FLaO3Se (P-1, #2) (-3% uniaxial strain along [001]) was studied in GW (G₀W₀@r2SCAN), where its calculated energy gap equals 7.4 eV.